Computed values

formula  space group  system  method  remark  result
zinc-blende AsB  #216  interstitial Be diffusion, charge state +2  r2SCAN  -  migration barrier in all three dimensions 1.22 eV
corundum Al2O3  #167  interstitial F diffusion, charge state +1  r2SCAN  At the highest saddle the closed shell isn't the lowest electronic state  energy barrier for migration within the (0 0 1) plane 2.00 eV; three-dimensional diffusion barrier (upper limit) 2.33 eV
diamond-cubic Ge  -  interstitial Ga diffusion, charge state +1  HSE06  -  migration energy for three-dimensional diffusion 1.23 eV
FO12P3Sr5  #176  interstitial Sr diffusion, ion charge: 2, path: the easiest  HSE06 on a learned potential's paths  -  Em 1.35 eV